Calculated properties

r2SCAN+rVV10 run on hydroxylated wurtzite ZnO(0001) surface with 5.6 OH per nm² in bridge sites, surface Zn atom (bonded to 4 O, and to I of the adsorbate; 1.1 Å below the adsorbate-free surface's top heavy atom) beside the adsorbed product of the step O-H* + SnI4 → O-SnI3* + HI, θ = 0.92 nm⁻² (remark: the slab has an unscreened polarization field; the product may have lower forms) finished: shortest Zn-O bond distance = 1.99 angstrom, longest Zn-O bond distance = 2.21 angstrom, Zn–I bond length to the adsorbate = 2.89 angstrom
a collision-limit estimate on ωB97M(2)//PBE0-D3(BJ) run on gas-phase reaction AlH3(thf) → AlH3 + THF, thf: tetrahydrofuran (remark: not checked against measurements) finished: log10(k∞,max/s⁻¹) at 200 °C = 5.3, log10(k∞,max/s⁻¹) at 300 °C = 7.3, log10(k∞,max/s⁻¹) at 400 °C = 8.7
r2SCAN run on 3C-SiC [F-43m], Mn on Si's site, net spin 3 μB at charge 0 and 4 μB at charge -1 finished: ΔQ (0/-1) = 0.75 amu^½ Å, largest single-atom relaxation between charge states 0 and -1 = 0.06 angstrom
PBEsol on rescaled r2SCAN geometries run on cubic PtAl₂ [No. 225], Br bound to the Al vacancy, Br with 4 Pt and 6 Al neighbors, incl. vacancy formation, μ_Br from HBr with H₂ released, μ_Al from pure Al (remark: not checked against measurements) finished: energy of solution ΔE_sol (ZPE not included) = 2.69 eV, dissolution energy with r2SCAN zero-point correction = 2.68 eV
r2SCAN+rVV10 run on MFM capacitor at V = 0 (film: Pca21 Hf₀.₅Zr₀.₅O₂ (001), both electrodes: TiN (111) with N termination), 8 cation planes thick, ordered alloy, rock-salt TiN strained to fit the film, abrupt single-domain model, polarization counted from cubic fluorite, with 1 O removed for each outermost cation at its top interface, polarized away from the top interface (remark: not checked against measurements; an electrode reconstructed in the reference capacitor) finished: ΔΦ_Bn (top interface, vs. stoichiometric interface) = -0.49 eV
r2SCAN run on amorphous In2O3, O atom (bonded to 4 In; 3.91 Å from the defect) at interstitial H (charge +1; as a hydroxyl; nearest metals In at 2.5 Å, In at 2.6 Å, In at 2.7 Å, In at 2.8 Å and In at 2.9 Å) (remark: such values missed their lab check; a learned potential made the glass; the sign means little, as η is near 1) finished: ¹⁷O quadrupolar coupling constant C_Q = -1.52 MHz, EFG asymmetry parameter η = 0.90
PBEsol ΔSCF on r2SCAN+rVV10 geometries run on bare TiSi₂ (001) substrate (C54 phase), N atom (bonded to 2 C and Ti, and to Ti of the surface; one of 2 alike) of intact adsorbed Ti(NMe2)4, θ = 0.64 nm⁻² (remark: its lab check passed, but had no case like this; the thin slab distorts; the surface is metastable, as it has a lower form; partly dissociated, with a bond stretched by over 18%) finished: N 1s binding energy (referenced to the Fermi level, calibrated to one measured line) = 398.25 eV
HSE06 on r2SCAN geometries run on a-InZnO (In:Zn = 2:1), O atom (neighbours Zn at 1.97 Å (which has 3 O), In at 2.15 Å (6 O), In at 2.15 Å (6 O), In at 2.31 Å (6 O); 2.7 Å from the defect) at interstitial H (charge -1; as H on metal; nearest metals Zn at 1.7 Å, In at 2.1 Å, In at 2.2 Å, In at 3.0 Å and In at 3.0 Å) (remark: such values missed their lab check; a learned potential made the glass; usually not the lowest form at this charge) finished: ¹⁷O quadrupolar coupling constant C_Q = 3.00 MHz, EFG asymmetry parameter η = 0.35
rev-vdW-DF2 run on O adsorbed on Al-terminated RuAl(100), 5.6 O/nm² adlayer (4 per cell), weakest-bound atom in its most stable position, in the presence of the other adatoms finished: lowest of three vibrational eigenfrequencies with only the O atom free to move = 193 cm-1, middle of the three vibrational frequencies of O (host atoms fixed) = 457 cm-1, frozen-host frequency of the hardest of the three vibrational modes of the oxygen atom = 556 cm-1
r2SCAN run on P_Si defect near the polar-face SiO₂/4H-SiC interface, 1.4 Å into the 4H-SiC from interface 2, the C face, (000-1), of 4H-SiC against SiO2, at a site bonded to 4 C, Fermi level at the VBM of 4H-SiC, against black P and Si (remark: one site in one model; not checked against measurements) finished: formation energy (q = +1) = -0.36 eV
harmonic transition-state theory on rev-vdW-DF2 run on Br* + NH₃* → HBr* + NH₂* on Si-terminated Mo₅Si₃(110) (remark: this method missed its lab check on barriers) finished: common logarithm of the rate constant of the forward reaction in s⁻¹ per site, at 200 °C and unit coverages = -3.2, common logarithm of the rate constant of the forward reaction in s⁻¹ per site, at 300 °C and unit coverages = -0.5, common logarithm of the rate constant of the forward reaction in s⁻¹ per site, at 400 °C and unit coverages = 1.4, base-10 logarithm of the per-site reverse rate constant in s⁻¹ at 300 °C and unit coverages = 8.3
r2SCAN ΔSCF run on a-InZnO (In:Zn = 1:3), In atom (with a share of the trapped electrons; neighbours O at 2.20, 2.28, 2.29 and 2.31 Å; nearest metal Zn at 2.73 Å; 1.7 Å from the defect) at an O vacancy with one H 3.4 Å away (charge -1; as H on metal; the missing O was bonded to 3 In and 1 Zn; the metals nearest to the vacant site are In at 1.7 Å, Zn at 2.0 Å, Zn at 2.2 Å, Zn at 2.7 Å and Zn at 3.0 Å) (remark: not checked against measurements; a learned potential made the glass; it may ionize in a larger cell; metals trap two of the electrons, and in HSE06 such forms are almost never as stable as charge +1; without the cell's charged background, about 0.2 eV higher per unit of positive charge) finished: ΔE_B(In 3d) with respect to the pristine-film In average = -0.30 eV
HSE06 run on O vacancy with added S near the amorphous La₂O₃/amorphous SiO₂ interface, 1.8 Å deep in a-La₂O₃, measured from interface 1 (remark: one site in one model; the defect moves or rebonds away from this site; includes a wider rearrangement of the stack; its depth differs with its charge; not checked against measurements) finished: energy gain on capture of a free S atom (positive if bound) without change of the charge state 0 = 7.85 eV, binding energy of S relative to a free S atom (positive if bound), Fermi level at the CBM of amorphous La₂O₃ = 7.85 eV
TASK run on substitutional Cu on an Ga site near the amorphous Al₂O₃/amorphous InGa₃Zn₂O₈ interface, z = 0.4 Å into a-InGa₃Zn₂O₈ (z = 0 at interface 1), bonding neighbors: 4 O (remark: one site in one model; a metastable level in HSE06; the glass itself may hold the carrier; includes a wider rearrangement of the stack; involves a charge at which the stack's own anions bond to each other; not converged with the cell's size; an unsure charge correction; a broken-symmetry spin state; its depth differs with its charge) finished: defect level (+4/+3) above E_V of a-InGa₃Zn₂O₈ = 0.78 eV
HSE06 run on hexagonal La₂O₃, Al–vacancy defect pair (Al_La–Va_O), charge -1, spin 1/2, on the O site with 4 La at a mean 2.39 Å, about Cs symmetry, nucleus: La with 6 O at 2.35 to 2.86 Å, 3.83 Å from the atom with the most spin (remark: hardly checked against measurements for such a metal; the orbital term is left out, and may be large; the isotropic part lacks core polarization) finished: ¹³⁹La isotropic hyperfine coupling constant = 127 MHz, lanthanum-139 axial hyperfine parameter b (with A∥ = a + 2b) = 5.81 MHz
HSE06 run on substitutional Zn on an Hf site near the amorphous HfO₂/amorphous InGaZn₄O₇ interface, 1.0 Å from interface 2 into the amorphous HfO₂ layer, 7 O neighbours, Fermi level at the valence-band maximum of amorphous InGaZn₄O₇, elemental references hcp Zn and hcp Hf (remark: one site in one model; a hybrid's energy for a metal is a doubtful reference; not checked against measurements) finished: formation energy (q = 0) = 9.33 eV, formation energy (q = -1) = 11.60 eV
r2SCAN+rVV10 on r2SCAN geometries run on additional iridium atom in the amorphous WO₃ matrix, lowest-energy site per supercell, averaged over supercells (remark: not checked against measurements; a learned potential made the glass; charge or spin leaves the guest in some cells; an electronic state is unsure) finished: (+2/+1) charge transition level above the VBM = 2.18 eV
r2SCAN run on a-GaZnO (Ga:Zn = 2:1), Zn atom (bonded to 4 O; 1.88 Å from the defect) at an O vacancy (charge +2; the missing O was bonded to 2 Ga and 1 Zn; nearest metals Zn at 1.9 Å, Ga at 2.5 Å, Ga at 2.8 Å, Ga at 2.8 Å and Ga at 3.2 Å) (remark: not checked against measurements; a learned potential made the glass; without the cell's charged background, about 0.2 eV higher per unit of positive charge; with the core hole its sign may differ) finished: initial-state Zn 1s core-level binding energy shift relative to the Zn average in the defect-free film = 0.65 eV, initial-state chemical shift of the Zn 1s XPS binding energy from the same atom's defect-free value = 0.35 eV
rev-vdW-DF2 run on HN(CH₃)₂ adsorbed on Al/Cu-terminated η2-CuAl (001) (b < c < a axis convention) finished: change in zero-point energy upon adsorption = 0.07 eV, adsorbate net charge from Bader charge analysis = -0.12 e, ΔWF on adsorption, 1.23 nm² per adsorbate = -0.74 eV, highest unscaled harmonic adsorbate frequency ω_max = 3191 cm-1
optB88-vdW//rev-vdW-DF2 run on Ru(dmpd)2 adsorbed on Ru(0001) precovered with 10.1 H per nm², 1.59 nm² cell, dmpd: 2,4-dimethylpentadienyl (remark: the same calculation in rev-vdW-DF2 missed its lab check on clean surfaces; the search may have missed a lower arrangement of the layer) finished: adsorption energy E_ads (negative = bound) = -1.17 eV, shift in adsorption energy vs. the clean surface (positive if weaker) = 0.25 eV
r2SCAN-D4/SMD//B3LYP-D4 run on aqueous Si-O hydrolysis of low-k OSG (cluster model Si(CH₃)(OH)₂-OSiH₃), no explicit water beyond the model, etchant concentration 1 mol·L⁻¹, associative mechanism (remark: this method missed its lab check; the change with temperature is unreliable) finished: log₁₀(k_TST/s⁻¹) per bond (pure H₂O, 80 °C) = -9.3, log₁₀(k_TST/s⁻¹) per bond (pure H₂O, 160 °C) = -6.1
BEEF-vdW on rescaled rev-vdW-DF2 geometries run on interstitial N in the subsurface of Si-terminated PtSi(011), with b < a < c, N loading of 1.3 atoms/nm², energetically preferred site down to 2.37 Å beneath the surface (remark: the same calculation in rev-vdW-DF2 missed its lab check on pure metals; a whole plane shifted sideways, so it may depend on the slab's size; reference state: metastable, as a structure with a displaced host atom lies lower) finished: energy relative to adsorbed N = -0.26 eV
r2SCAN run on Al substituting for Ti at the coincidence interface of C54 TiSi₂(001) with bcc Ta(110), solute areal density 1/(1.18 nm²), lattice-matched with 6:15 surface cells at a relative rotation of 10.7°, Ta lattice strained 1.6% and 0.2%, lattice parameters ordered a < b < c (remark: this method missed its lab check; an idealized interface, with no sites tried inside the Ta; the conductor would break within itself first) finished: solute-induced change in the work of separation per solute atom in the Rice-Wang model, solute on the TiSi₂ side after fracture (negative = embrittling) = -0.35 eV, W_sep(segregated) − W_sep(clean) per unit area, solute on the TiSi₂ fracture surface = -0.05 J/m^2
LAK ΔSCF on r2SCAN geometries run on TiN(001)/m-HfO₂(010)/TiN(001) stack, Hf atom (bonded to 4 O at 2.04 to 2.17 Å, 1 C at 2.07 Å and 1 N at 2.32 Å; bonded to the added C; 2.3 Å into the monoclinic HfO2(010) from the electrode's outer plane) at interstitial C (2.1 Å into the monoclinic HfO2(010) from the electrode's outer plane) in a stack (remark: atoms' shifts narrowly missed their lab check; one small model of the interface; the stack has a lower, rebuilt form; includes a wider rearrangement of the stack; atoms move off their sites; the oxide's binding energies are probably too high) finished: Hf 4f BE shift vs. HfF₄(g) (solid from E_F, gas from E_vac) = -9.32 eV
HSE06 (relaxed in HSE06) run on interstitial chlorine in low-density amorphous InGaZnO₄ (4.75 g/cm³), where the charge -1 state is a chloride ion with Cl bound to one In at 2.60 Å and one Zn at 2.71 Å, Fermi energy at the conduction band edge, relative to half a Cl₂ molecule (remark: a learned potential made the glass; not checked against measurements; one site in one model) finished: defect formation energy, q = -1 = -1.51 eV
r2SCAN+rVV10 run on HfSiO₄ (amorphous), reaction Hf-O + CH3OH → Hf-OCH3 + H-O of one molecule with one Hf-O bond, cleavage of one 2 Å bond chosen for a low-lying transition state, between an attacked Hf bonded to 6 O and a leaving O bonded to 1 Si and 1 Hf with a bond angle of 164° (remark: barely checked against measurements; a learned potential made the glass; other bonds change too; probably about 0.2 eV too low, to judge by coupled cluster on molecules; the search is unsure in glasses with a metal) finished: relative TS energy ΔE_TS (w.r.t. the gas-phase reactant and guest-free glass) = -0.70 eV
DD-r2SCAN run on monoclinic ZrO₂, Cu on the Zr site (Cu_Zr), total magnetic moment 0 μB for q = -1 and 1 μB for q = -2 (remark: the spin is unsure) finished: (-1/-2) charge transition level above the VBM = 1.67 eV, (-1/-2) charge transition level below the CBM = 4.34 eV
HSE06 run on rutile SnO2 [P42/mnm], Ca on Sn's site, charge -1, spin 1/2, about Cs symmetry, nucleus: Sn with 6 O at 2.05 to 2.07 Å, 4.72 Å from the atom with the most spin, mean of 2 alike finished: atomic spin population (Voronoi partitioning) = 0.000 electrons, N_d↑ − N_d↓ in the atom's PAW sphere = 0.001 electrons
PBEsol on HSE06 geometries run on Al₂O₃/Al₀.₂₅Ga₀.₇₅N(0001), N dangling bond (backed by three Ga) (charge 0; spin moment 1 μB; 1.2 Å into the Al0.25Ga0.75N from the interface at the N face (000-1) of Al0.25Ga0.75N; nearest its centre are N at 0.0 Å, Ga at 1.9 Å and Ga at 1.9 Å) in a stack (remark: atoms' shifts narrowly missed their lab check; one small model of the interface; the glass has partly ordered) finished: initial-state N 1s binding energy shift due to the defect, for a single atom 0.0 Å from the defect centre = 0.32 eV, defect-induced Ga 2p core-level binding energy shift (initial-state approximation, mean of 2 atoms at 1.9 Å from the defect centre) = -0.04 eV, initial-state Ga 2p binding energy shift due to the defect, for a single atom 2.0 Å from the defect centre = -0.03 eV, initial-state Ga 2p binding energy shift due to the defect, for a single atom 2.9 Å from the defect centre = 0.01 eV, defect-induced N 1s core-level binding energy shift (initial-state approximation, mean of 3 atoms at 3.0 Å from the defect centre) = 0.06 eV, defect-induced N 1s core-level binding energy shift (initial-state approximation, mean of 5 atoms at 3.2 Å from the defect centre) = -0.01 eV
DD-PBE0 on r2SCAN geometries run on additional molybdenum atom in the amorphous MgAl₂O₄ matrix, in charge state 0, mean value across supercells (remark: not checked against measurements; a learned potential made the glass; charge or spin leaves the guest in some cells; an electronic state is unsure; a lower path may be missing) finished: diffusion barrier for 10 Å of travel starting at the global-minimum site = 3.50 eV
PBE0-D3(BJ)//ωB97X-D3(BJ) run on ligand redistribution NbH₂Cl₃(g) + BH₃(g) → NbH₃Cl₂(g) + BH₂Cl(g) (remark: not checked against measurements) finished: enthalpy change from reactants to products at 298 K = 28.2 kJ/mol
r2SCAN run on C [Fd-3m], Mg on C's site next to interstitial C, charge -2, C1 but nearly Cs symmetry, local vibrational mode: the 2nd highest of 2 found about its light atoms, mostly of atoms other than the defect's C (remark: the defect has a further local mode, which wasn't calculated) finished: fraction of the mode's kinetic energy on one C atom 1.51 Å from the defect C atom = 0.30, largest single-atom fractional contribution to the kinetic energy of the mode among 4 nearby carbon atoms = 0.17, mode kinetic energy fraction on the 2nd-largest contributor of 4 nearby C atoms = 0.17, mode kinetic energy fraction on the 3rd-largest contributor of 4 nearby C atoms = 0.15, fraction of the mode's kinetic energy on a nearby C atom (4th largest contribution among 4 such atoms) = 0.12